Computed values

compound, symmetry, functional, remark, result
Tl2ZnSnO6, Ibca, DFT-HSE06, -, calculated least direct gap 1.38 eV; calculated band gap with spin-orbit coupling 1.32 eV
"Cu3Al (100) (Pmmn)/AlSb (111)A (F-43m) interface, lattice match 2", -, r2SCAN+rVV10, this method failed a lab check: work of separation, work of separation 1.34 J/m²
SrGeTeO6 (11-22) (P312) deposited on CaMg2As2 (0001) (P-3m1), -, r2SCAN+rVV10 with HSE06 band edges, -, valence offset (film less substrate) -4.10 eV; conduction offset (film less substrate) -0.699 eV
Hf2Ti2C3N, R3m, DFT-r2SCAN, -, density 9.35 g/cm³; energy above competing phases 55 meV/atom; cohesive energy 7.47 eV/atom; states at Fermi level 0.15 per eV per atom
NaBr (110) (Fm-3m)/Si2CN4 (100) (Aea2) interface, -, r2SCAN+rVV10, -, work of separation 0.508 J/m²; shortest distance across 2.32 Å; interface dipole -0.870 eV
ZnS (110) (F-43m)/PbSe (110) (Fm-3m) interface, -, r2SCAN+rVV10, -, work of separation 0.365 J/m²; shortest distance across 2.51 Å; interface dipole 0.924 eV
CoSi2 deposited on ZnSe (001), -, DFT-r2SCAN, -, interface energy 1.56 J/m²
"PbSb2O6 (11-20) (P-31m) deposited on MgB9N (0001) (R-3m), lattice match 2", -, r2SCAN+rVV10 with HSE06 band edges, -, valence offset (film less substrate) -2.43 eV; conduction offset (film less substrate) -1.57 eV
LiCl (100) (Fm-3m)/4H SiC (11-20) interface, -, r2SCAN+rVV10, -, work of separation 1.10 J/m²; shortest distance across 2.09 Å; interface dipole -2.04 eV
Hf6Al2O(111) slab, Fm-3m, DFT-r2SCAN, -, work function 4.16 eV
In0.5Al0.0625Ga0.4375As/In0.5625Al0.4375P on In0.5625Al0.4375P(001), -, HSE06 + SOC, -, hole barrier from the first layer into the second 0.798 eV; calculated first layer's gap 0.840 eV
CaSe (100) (Fm-3m) deposited on CaAgP (10-10) (P-62m), -, r2SCAN+rVV10 with HSE06 band edges, -, valence offset (film less substrate) -2.23 eV; conduction offset (film less substrate) 0.479 eV
"ZnS (110) (F-43m) deposited on AgTcO4 (001) (I41/a), lattice match 2", -, r2SCAN+rVV10 with HSE06 band edges, -, valence offset (film less substrate) 1.10 eV; conduction offset (film less substrate) 1.99 eV
LiPd (10-11) (P-6m2)/ZnS (110) (F-43m) interface, -, r2SCAN+rVV10, this method failed a lab check: work of separation, work of separation 1.30 J/m²
La3Ir in contact with ZrO2, -, r2SCAN with HSE06 band edges, a learned potential made the glass; doubtful, hole barrier 4.33 eV
SrMg2As2 (10-11) (P-3m1)/ZrO2 (110) (Fm-3m) interface, -, r2SCAN+rVV10, -, work of separation 1.21 J/m²; shortest distance across 1.91 Å; interface dipole 0.493 eV
Ta2W2Re, I4/mmm, DFT-r2SCAN, -, magnetic moment 0.00 μB per atom
Fm-3m NaI(100) on I4/mmm Ca4As2O(001), -, r2SCAN+rVV10 with HSE06 band edges, -, valence offset (film less substrate) -1.84 eV; conduction offset (film less substrate) 0.772 eV
Pm-3m FeRh(100) on Fm-3m MgO(100), -, r2SCAN+rVV10, this method failed a lab check: work of separation, work of separation 2.04 J/m²
P63/mmc Ti2InN(0001) on Fm-3m Rb2Te(111), -, r2SCAN+rVV10, -, shortest distance across 2.89 Å; interface dipole 4.10 eV
"ZnO (11-20) (P63mc) deposited on InGaN2 (100) (Pmc21) [wurtzite (11-20)], lattice match 3", -, r2SCAN+rVV10 with HSE06 band edges, -, valence offset (film less substrate) -0.964 eV; conduction offset (film less substrate) -0.0366 eV
Nd2PtSi3, Fmmm, DFT-PBEsol, 4f levels left out, calculated band gap 0.00 eV
"Fm-3m Pd(100) on R-3 Pd20Te7(11-20), fit 2", -, r2SCAN+rVV10, -, work of separation 2.89 J/m²; shortest distance across 2.57 Å; contact potential 0.275 eV
Mo (110)/single-layer α-In2Se3 (tetrahedral In down) junction, -, r2SCAN+rVV10 with HSE06 band edges, "the sheet didn't stay whole; this method failed a lab check: a barrier's change between two contacts, against spectra", electron barrier 0.662 eV; hole barrier 0.876 eV